Formula & Method & Remark & Result \\
\hline
CuI, doped with 10^18.5 cm⁻³ Li, grown at 291 °C with anion share 1 & VASP (PBEsol with hybrid band edges) & - & log₁₀ of the free-hole density n$_{h}$ in cm⁻³ 19.31; acceptor depth 0.150 eV; log₁₀ of the charge carried by compensating defects in e per cm³ 17.3; log10 concentration at the solubility limit (at./cm³) 21.35; supersaturation Δμ -0.319 eV \\
ZnTe–CdTe mixed crystal with 10% CdTe and As impurities at a density of 10^19.3 cm⁻³ (growth conditions: 1000 °C, anion share 0.2) & our DFT code (r2SCAN) & - & log₁₀ of the free-hole density n$_{h}$ in cm⁻³ 19.30; log₁₀ of the charge carried by compensating defects in e per cm³ 14.48 \\
ZnTe doped to 10^20.7 cm⁻³ with silver, grown at 1000 °C in 10^−1 bar of hydrogen with the anion chemical potential a fraction 1 of the way from the anion-poor to the anion-rich limit, and subsequently annealed at 500 °C & VASP (PBEsol) & - & log₁₀ of the free-hole density n$_{h}$ in cm⁻³ 20.54; acceptor depth 0.0579 eV; log₁₀ of the charge carried by compensating defects in e per cm³ 18.75; supersaturation Δμ 0.0136 eV \\
diamond (C) containing 10^18.82 B atoms/cm³, synthesized in 10^−1 bar of hydrogen at 1100 °C and subsequently heat-treated at 700 °C & our DFT code (r2SCAN) & hydrogen from H2 or its compound with the anion, whichever gives it the lower chemical potential & log₁₀ of the free-hole density n$_{h}$ in cm⁻³ 17.59; supersaturation Δμ -0.252 eV \\
gallium-doped germanium grown at 580 °C with a dopant concentration of 10^19.8 cm⁻³ & VASP (PBEsol with hybrid band edges) & - & log₁₀ of the free-hole density n$_{h}$ in cm⁻³ 19.80; acceptor depth 0.00817 eV \\
10^18.93 cm⁻³ Zn-doped GaAs from growth at 750 °C and anion share 0.5 & VASP (PBEsol) & - & log₁₀ of the free-hole density n$_{h}$ in cm⁻³ 18.93; acceptor depth 0.0212 eV; log₁₀ of the charge carried by compensating defects in e per cm³ 13.29; supersaturation Δμ -0.736 eV \\
GaAs with 6% GaSb, doped with 10^19.28 cm⁻³ Be, grown at 550 °C with anion share 0.7 & our DFT code (r2SCAN) & - & log₁₀ of the free-hole density n$_{h}$ in cm⁻³ 19.28; log₁₀ of the charge carried by compensating defects in e per cm³ 12.45; supersaturation Δμ -0.369 eV \\
10^18.76 cm⁻³ Be-doped BAs from growth at 900 °C and anion share 0.5 & HSE06 (33% exact exchange in cubic BN) defect energies in mass action & - & log₁₀ of the free-hole density n$_{h}$ in cm⁻³ 18.76; log10 concentration at the solubility limit (at./cm³) 19.02; supersaturation Δμ -0.124 eV \\